Simulation summary

[r²SCAN molecular dynamics] Si (Fd-3m), recoiling Si atom, bonded to 4 Si, 144-atom cell at 0 K, kicked along [-1 -0.52 -0.09], 43° from pointing at a bonded neighbour, on a line that passes 1.2 Å from the Si atom 3.7 Å ahead, one trajectory after a recoil of 35.7 eV: potential energy over the perfect crystal's (at 3.62 fs) = 2.01 eV, potential energy over the perfect crystal's (at 5.11 fs) = 3.69 eV, potential energy over the perfect crystal's (at 7.42 fs) = 6.14 eV, potential energy over the perfect crystal's (at 11.48 fs) = 6.78 eV, potential energy over the perfect crystal's (at 16.51 fs) = 8.58 eV, potential energy over the perfect crystal's (at 24.59 fs) = 20.85 eV